According to rev-vdW-DF2, MoBr4(ads) → MoBr3(ads) + Br(ads) on Si-terminated Mo3Si(110), N(CH3)2-precovered at 3.7 nm⁻² (slab area 1.35 × 10⁻¹⁴ cm² per cell) (remark: the layer rearranges into a higher form than its reference, and a lower one may exist; the search may have missed a lower arrangement of the layer) has a d(Mo–Br) at the transition state for the bond being cleaved of 3.33 Å, a TS imaginary mode frequency with a frozen slab (absolute value) of 23 cm⁻¹, a net Bader charge of the adsorbate at the transition state of -1.23 e and a ZPE(TS) − ZPE(reactant state) of 0.00 eV.